Simulation summary

| formula | space group | case | theory | remark | result |
|---|---|---|---|---|---|
| RhSi | P213 | B20 structure, in shear on (001) along [100], other stresses relaxed | r²SCAN | - | volume change (at 1.4% shear strain) 0.0 %; volume change (at 3.5% shear strain) 0.1 %; volume change (at 7% shear strain) 0.2 %; volume change (at 10.5% shear strain) 0.5 %; volume change (at 14% shear strain) 0.9 %; volume change (at 15.8% shear strain) 1.2 % |
| Ti2AlC | No. 194 | MAX phase, uniaxial tension along [10-10], all other stress components relaxed | r²SCAN | - | volume change (at 1% tensile strain) 0.7 %; volume change (at 2.5% tensile strain) 1.6 %; volume change (at 5% tensile strain) 3.3 %; volume change (at 7.5% tensile strain) 5.0 %; volume change (at 10% tensile strain) 6.6 %; volume change (at 12.5% tensile strain) 8.2 % |
| IrSi | Pnma | MnP-type structure, axes b < a < c, in shear on (001) along [010], other stresses relaxed | r²SCAN | - | volume change (at 1.4% shear strain) 0.0 %; volume change (at 3.5% shear strain) 0.0 %; volume change (at 7% shear strain) 0.1 %; volume change (at 10.5% shear strain) 0.1 %; volume change (at 12.2% shear strain) 0.1 %; volume change (at 13% shear strain) 0.0 % |
| Mo | Im-3m | ordered alloy with Os on 1 of 16 Mo sites, neutral Mo15Os cell of symmetry Pm-3m, in tension along [100], other stresses relaxed | r²SCAN | - | volume change (at 1% tensile strain) 0.5 %; volume change (at 2.5% tensile strain) 1.2 %; volume change (at 5% tensile strain) 2.4 %; volume change (at 7.5% tensile strain) 3.4 %; volume change (at 10% tensile strain) 4.3 %; volume change (at 11.2% tensile strain) 4.6 % |
| SiC | No. 216 | fully relaxed (110)[1-10] shear deformation | r²SCAN | - | volume change (at 1.4% shear strain) 0.0 %; volume change (at 3.5% shear strain) 0.0 %; volume change (at 7% shear strain) -0.1 %; volume change (at 10.5% shear strain) -0.3 %; volume change (at 14% shear strain) -0.5 %; volume change (at 17.5% shear strain) -0.8 % |
| SiO2 | No. 92 | low-cristobalite structure, pulled along [100], all other stress components zero | r²SCAN | - | volume change (at 32.5% tensile strain) 13.0 %; volume change (at 35% tensile strain) 13.3 %; volume change (at 36.7% tensile strain) 13.6 %; volume change (at 37.1% tensile strain) 14.0 %; volume change (at 37.5% tensile strain) 14.0 %; volume change (at 38.1% tensile strain) 14.4 % |
| AlN | No. 186 | ordered substitutional alloy with Bi occupying 1/8 of the N sites, wurtzite phase, neutral Al8N7Bi cell with P3m1 symmetry, under uniaxial tensile stress in the [0001] direction | r²SCAN | - | volume change (at 1% tensile strain) 0.6 %; volume change (at 2.5% tensile strain) 1.6 %; volume change (at 5% tensile strain) 3.2 %; volume change (at 7.5% tensile strain) 4.8 %; volume change (at 8.8% tensile strain) 5.7 %; volume change (at 9.4% tensile strain) 6.1 % |
| InAs | No. 216 | uniaxial deformation normal to the (110) planes, Poisson effect suppressed | r²SCAN | - | volume change (at 18% tensile strain) 18.0 %; volume change (at 21% tensile strain) 21.0 %; volume change (at 24% tensile strain) 24.0 %; volume change (at 27% tensile strain) 27.0 %; volume change (at 30% tensile strain) 30.0 % |
| PtAl2 | Fm-3m | fluorite-type structure, under a constant hydrostatic tension of 2 GPa, in tension along [100], other stresses relaxed, stress and strain counted from the hydrostatic state | r²SCAN | - | volume change (at 1% tensile strain) 0.2 %; volume change (at 2.5% tensile strain) 0.6 %; volume change (at 5% tensile strain) 1.1 %; volume change (at 7.5% tensile strain) 1.6 % |
| TaN | No. 189 | ε phase, (11-20)[0001] shear, other stress components relaxed | r²SCAN | - | volume change (at 19.2% shear strain) 3.1 %; volume change (at 21% shear strain) 3.8 % |
| Ru | No. 225 | uniaxial deformation normal to the (100) planes, Poisson effect suppressed | r²SCAN | run without spin, though a magnetic state lies lower at the highest stress; past the first instability in r2SCAN | volume change (at 9% tensile strain) 9.0 %; volume change (at 12% tensile strain) 12.0 %; volume change (at 15% tensile strain) 15.0 %; volume change (at 18% tensile strain) 18.0 %; volume change (at 21% tensile strain) 21.0 %; volume change (at 24% tensile strain) 24.0 % |
| TaAl3 | No. 139 | D0₂₂ structure, (001)[010] shear at a constant hydrostatic pressure of 4 GPa, other stresses relaxed, stress and strain measured from the pressurized state | r²SCAN | past the first instability in r2SCAN | volume change (at 24.5% shear strain) 4.5 %; volume change (at 28% shear strain) 5.6 %; volume change (at 30% shear strain) 6.2 %; volume change (at 31.5% shear strain) 6.7 %; volume change (at 32.4% shear strain) 6.8 %; volume change (at 33.2% shear strain) 6.9 % |